Computed values

Calculations on diffusion of the N vacancy along the Σ5 (210)[001] symmetric tilt grain boundary in rock-salt TiN with GGA-PBEsol (remark: not checked against measurements) yield an E_seg relative to the same defect in bulk TiN (negative = bound) of -0.01 eV.